Calculated properties

Crystal, Symmetry, System, Method, Remark, Result
zinc-blende SiC, -, "Al atom occupying a Si lattice site (Al_Si), charge -1, no free-carrier scattering", PBEsol (partly with r²SCAN force constants) + T-matrix and Boltzmann transport, the same calculation in r2SCAN missed its lab check on dopants that give free carriers; the defect's scattering is probably a little low, "kL (300 K, defect conc. 1e17 cm⁻³) 483 W/(m K); lattice thermal conductivity at 300 K for a defect concentration of 1 × 10¹⁸ cm⁻³ 482 W/(m K); lattice thermal conductivity (LTC) with 1 × 10^19 defects/cm^3 at T = 300 K 473 W/(m K); lattice thermal conductivity (LTC) with 1 × 10^20 defects/cm^3 at T = 300 K 416 W/(m K); κ_lat(300 K) at a defect concentration of 1×10²¹ cm⁻³ 270 W/(m K)"
C, #227, "substitutional Fe impurity (Fe_C), neutral", PBEsol (partly with r²SCAN force constants) + T-matrix and Boltzmann transport, "the same calculation in r2SCAN missed its lab check; rough, as it's largely extrapolated to long waves; from a small supercell, whose images affect the defect strongly", κ_lat(300 K) at a defect concentration of 1×10²¹ cm⁻³ 196 W/(m K)
cubic BAs, F-43m, "vacancy on As's site, charge +1, no free-carrier scattering", PBEsol (partly with r²SCAN force constants) + T-matrix and Boltzmann transport, "the same calculation in r2SCAN missed its lab check on dopants that give free carriers; from a small supercell, whose images affect the defect strongly; a lower structure may have been missed; this charge state may not be the stable one", "kL (300 K, defect conc. 1e17 cm⁻³) 1210 W/(m K); lattice thermal conductivity at 300 K for a defect concentration of 1 × 10¹⁸ cm⁻³ 928 W/(m K); lattice thermal conductivity (LTC) with 1 × 10^19 defects/cm^3 at T = 300 K 341 W/(m K); lattice thermal conductivity (LTC) with 1 × 10^20 defects/cm^3 at T = 300 K 92.9 W/(m K)"
GaAs, -, "Sb atom occupying an As lattice site (Sb_As), neutral, 1e20 defects/cm³", PBEsol (partly with r²SCAN force constants) + T-matrix and Boltzmann transport, the same calculation in r2SCAN missed its lab check, LTC at 300 K with a 20 nm boundary MFP 5.55 W/(m K); LTC at 300 K with a 100 nm boundary MFP 11.4 W/(m K); LTC at 300 K with a 1000 nm boundary MFP 20.6 W/(m K)
alpha-Al2O3, -, "Au atom occupying an Al lattice site (Au_Al), charge +2, no free-carrier scattering, 1e20 defects/cm³, averaged over directions", r²SCAN + T-matrix and Boltzmann transport, this method missed its lab check on dopants that give free carriers; the defect's scattering is probably a little low; may not be converged in the phonon mesh, LTC at 300 K with a 20 nm boundary MFP 10.3 W/(m K); LTC at 300 K with a 100 nm boundary MFP 14.9 W/(m K); LTC at 300 K with a 1000 nm boundary MFP 20.5 W/(m K)
MgO, Fm-3m, "interstitial Al, charge +3, no free-carrier scattering, 1e20 defects/cm³", PBEsol (partly with r²SCAN force constants) + T-matrix and Boltzmann transport, the same calculation in r2SCAN missed its lab check on dopants that give free carriers; the defect's scattering is probably a little low, LTC at 300 K with a 20 nm boundary MFP 13.4 W/(m K); LTC at 300 K with a 100 nm boundary MFP 18.8 W/(m K); LTC at 300 K with a 1000 nm boundary MFP 23.9 W/(m K)
BN, #216, "interstitial Al (Al_i), charge +3, no free-carrier scattering, 1e20 defects/cm³", HSE06 (partly with r²SCAN force constants) + T-matrix and Boltzmann transport, the same calculation in r2SCAN missed its lab check on dopants that give free carriers; the defect's scattering is probably a little low, LTC at 300 K with a 20 nm boundary MFP 45.3 W/(m K); LTC at 300 K with a 100 nm boundary MFP 90.4 W/(m K); LTC at 300 K with a 1000 nm boundary MFP 161 W/(m K)
monoclinic Ga2O3, -, "P atom occupying an O lattice site (P_O), threefold (two tetrahedral Ga neighbors) O site, charge -1, P relaxed off the site, no free-carrier scattering, 1e20 defects/cm³, averaged over directions", HSE06 (partly with r²SCAN force constants) + T-matrix and Boltzmann transport, the same calculation in r2SCAN missed its lab check on dopants that give free carriers; the defect's scattering is probably a little low, κ_lat at 300 K with the defect modeled as a pure force-constant perturbation 12.8 W/(m K)
InP, -, "As atom occupying an In lattice site (As_In), charge +2, no free-carrier scattering, 1e20 defects/cm³", PBEsol (partly with r²SCAN force constants) + T-matrix and Boltzmann transport, the same calculation in r2SCAN missed its lab check on dopants that give free carriers, LTC at 300 K with the defect modelled solely by its mass difference ΔM 39.4 W/(m K)
ZnInGaO4, #160, "Li atom occupying an In lattice site (Li_In), ordered model, charge -2, no free-carrier scattering, 1e20 defects/cm³", PBEsol (partly with r²SCAN force constants) + T-matrix and Boltzmann transport, "the same calculation in r2SCAN missed its lab check on dopants that give free carriers; the defect's scattering is probably a little low; the real, disordered material conducts heat much less well; rough, as an atom is too loosely held to be harmonic", lattice thermal conductivity perpendicular to the c axis at 300 K 19.7 W/(m K); c-axis lattice thermal conductivity κL at 300 K 16.0 W/(m K)
AlN, -, "P atom occupying a N lattice site (P_N), charge +1, 1 unpaired electron, no free-carrier scattering, 1e20 defects/cm³, averaged over directions", PBEsol (partly with r²SCAN force constants) + T-matrix and Boltzmann transport, the same calculation in r2SCAN missed its lab check on dopants that give free carriers; the defect's scattering is probably a little low; leaves out scattering by the defect's spin or reorientation; sensitive to a small gap between the defect's levels, κ_lat at 300 K with the defect modeled as a pure force-constant perturbation 97.3 W/(m K)
zinc-blende BP, -, "Ga atom occupying a B lattice site (Ga_B), neutral, 1e20 defects/cm³", HSE06 (partly with r²SCAN force constants) + T-matrix and Boltzmann transport, the same calculation in r2SCAN missed its lab check, LTC at 300 K with the defect modelled solely by its mass difference ΔM 191 W/(m K); κ_lat at 300 K with the defect modeled as a pure force-constant perturbation 334 W/(m K)
diamond cubic Si, Fd-3m, "Zn on Si's site, neutral, 2 unpaired electrons, 1e20 defects/cm³", HSE06 (partly with r²SCAN force constants) + T-matrix and Boltzmann transport, "the same calculation in r2SCAN missed its lab check; leaves out scattering by the defect's spin or reorientation; rough, as its electronic state depends on the k-points", LTC at 300 K with the defect modelled solely by its mass difference ΔM 118 W/(m K); κ_lat at 300 K with the defect modeled as a pure force-constant perturbation 80.8 W/(m K)
β-Si3N4, -, "C atom occupying a Si lattice site (C_Si), neutral, 1e20 defects/cm³", HSE06 (partly with r²SCAN force constants) + T-matrix and Boltzmann transport, the same calculation in r2SCAN missed its lab check; this method makes the pure crystal's conductivity far too high, lattice thermal conductivity perpendicular to the c axis at 300 K 114 W/(m K); c-axis lattice thermal conductivity κL at 300 K 240 W/(m K)
AlAs, -, "F atom occupying an As lattice site (F_As), neutral, F relaxed off the site, like an interstitial beside a vacancy", HSE06 (partly with r²SCAN force constants) + T-matrix and Boltzmann transport, the same calculation in r2SCAN missed its lab check, "kL (300 K, defect conc. 1e17 cm⁻³) 99.6 W/(m K); lattice thermal conductivity at 300 K for a defect concentration of 1 × 10¹⁸ cm⁻³ 95.5 W/(m K); lattice thermal conductivity (LTC) with 1 × 10^19 defects/cm^3 at T = 300 K 71.4 W/(m K); lattice thermal conductivity (LTC) with 1 × 10^20 defects/cm^3 at T = 300 K 30.3 W/(m K); κ_lat(300 K) at a defect concentration of 1×10²¹ cm⁻³ 10.2 W/(m K)"
Ge, -, "substitutional In impurity (In_Ge), charge -1, no free-carrier scattering, 1e20 defects/cm³", r²SCAN + T-matrix and Boltzmann transport, this method missed its lab check on dopants that give free carriers, LTC at 300 K with the defect modelled solely by its mass difference ΔM 54.1 W/(m K); κ_lat at 300 K with the defect modeled as a pure force-constant perturbation 48.8 W/(m K)